Computed values

formula  symmetry  case  method  remark  result
amorphous Ta₂O₅ film surface with an areal OH density of 4.7/nm²  -  reaction O-H* + MoCl5 → O-MoCl4* + HCl at a full inhibitor layer of bis(dimethylamino)dimethylsilane (bound by SiMe2(NMe2)2 + H* → SiC4H12N* + C2H7N; 3.1 per nm²), less one molecule per cell,, lateral cell area: 1.27 nm²  HSE06-D3(BJ)//r2SCAN+rVV10  not checked against measurements; an unconfirmed saddle; one patch of a glass that a learned potential made; other bonds change too; the slab has a lower form  transition-state energy (relative to the separated reactants) -0.69 eV; shift of the transition-state energy by the inhibitor (inhibited less uninhibited surface, each at its best site) 1.76 eV
gas-phase dissociative ionisation to a cation made up of loosely bound fragments (SnH₂(SiH₃) + e⁻ → SnH₂⁺ + SiH₃ + 2e⁻)  -  -  CCSD(T)//ωB97X-D3(BJ)  not checked against measurements  thermochemical threshold energy at 0 K 9.45 eV
CH₂C(O)CHCO adsorbed on the Ru (101̄1) facet  -  -  rev-vdW-DF2  -  shortest bond from adsorbate C to surface Ru 2.05 Å; shortest bond from adsorbate O to surface Ru 2.06 Å; C-H bond length within the adsorbate 1.09 Å; longest C-C bond length within the adsorbate 1.45 Å; longest C-O bond length within the adsorbate 1.37 Å
methyl-functionalized amorphous SiO₂ (model of SiOCH) with 2.8 Si-CH₃/nm² and 1.4 OH/nm²  -  reaction O-H* + Hf(NMe2)4 → O-Hf(NMe2)3* + HNMe2 (Hf(NMe2)4 = tetrakis(dimethylamido)hafnium) at a full inhibitor layer of bis(dimethylamino)dimethylsilane (bound by SiMe2(NMe2)2 + H* → SiC4H12N* + C2H7N; 0.7 per nm²), at a gas pressure of 10 Pa, in a 1.45 nm² simulation cell  transition-state theory on r2SCAN+rVV10  not checked against measurements; one patch of a glass that a learned potential made; the slab may have a lower form; with estimated vibrations  Arrhenius activation energy of desorption of the gaseous product (250 °C) 0.68 eV; log10 of the prefactor of desorption of the gaseous product in s⁻¹ (250 °C) 17.7; log10 of the rate constant of desorption of the gaseous product in s⁻¹ (250 °C) 11.2
neutral V atom interacting with a neutral Sb atom in vacuum  -  state: lowest found, energy reference: free atoms  scalar-relativistic ωB97M-V  not checked against measurements  interaction energy (0.25 Å apart) 11839.8 eV; interaction energy (0.3 Å apart) 7616.2 eV; interaction energy (0.35 Å apart) 5135.3 eV; interaction energy (0.4 Å apart) 3599.2 eV; interaction energy (0.45 Å apart) 2611.1 eV; interaction energy (0.5 Å apart) 1935.3 eV
the reaction CH3CH(CH3)OH* → CH3C(CH3)OH* + H* on Mo(110)  -  -  harmonic transition-state theory on optB88-vdW//rev-vdW-DF2  the same calculation in rev-vdW-DF2 missed its lab check on barriers  log10 of the forward rate constant in s⁻¹ (200 °C) 4.2; log10 of the forward rate constant in s⁻¹ (300 °C) 5.7; log10 of the forward rate constant in s⁻¹ (400 °C) 6.8; log10 of the backward rate constant in s⁻¹ (300 °C, per site at unit coverages) 3.6; log10 of the reaction probability per collision from the gas (300 °C) -2.1
inward diffusion of H at the Al-terminated RuAl(100) surface  -  1.4 H atoms/nm², from its most stable site up to 2.15 Å deep to that 2.15 to 4.3 Å deep  BEEF-vdW on rescaled rev-vdW-DF2 geometries  not checked against measurements; has an imaginary mode, so a lower structure may lie near  overall barrier (without zero-point energy) 0.15 eV
bare Co(0001)  -  surface Co atom (bonded to 9 Co, and to C of the adsorbate; 0.1 Å above the adsorbate-free surface's top heavy atom; one of 3 alike) beside intact adsorbed benzene, coverage 1.19 per nm²  PBEsol ΔSCF on r2SCAN+rVV10 geometries  its lab check passed, but had no case like this; about the mean of a spin-split line  core-level Co 2p3/2 binding-energy shift (relative to the substrate's own line) -0.12 eV
single W atom adsorbed on the Cu(100) surface at a biaxial tensile strain of 3%  -  -  transition-state theory on PBEsol with r2SCAN+rVV10's prefactor  not checked against measurements; the adatom is metastable, as it's lower once it enters or rearranges the surface; functionals disagree on its spin  rate per path of hopping in the easiest direction (25 °C) 0.0014 s⁻¹; rate per path of hopping in the easiest direction (100 °C) 1.6 s⁻¹; rate per path of hopping in the easiest direction (250 °C) 5000 s⁻¹; rate per path of hopping in the easiest direction (400 °C) 420000 s⁻¹
GaSb  -  B substituting for Ga (B_Ga), charge state q = 0  HSE06 (partly with r2SCAN force constants) + T-matrix  not checked against measurements  resonant phonon-scattering frequency 2.9 THz
InAl7N8  Cm  interstitial Zn, an ordered alloy, with the pure elements as reservoirs  r2SCAN with HSE06 band edges  a lower state may be missing; not checked against measurements  formation energy with Fermi level in mid gap 4.08 eV; most stable charge with Fermi level in mid gap 2 e
amorphous InGaZnO₄ generated with a cooling rate of 3 K/ps  -  Ga atom (bonded to 5 O; 2.74 Å from the defect) at an O vacancy holding one H (charge +1; as H on metal; the missing O was bonded to 3 In and 1 Zn; nearest metals In at 2.1 Å, In at 2.1 Å, In at 2.5 Å, Zn at 2.7 Å and Ga at 3.1 Å)  LAK on r2SCAN geometries  such values missed their lab check; a learned potential made the glass  quadrupole coupling C_Q of ⁷¹Ga 21.0 MHz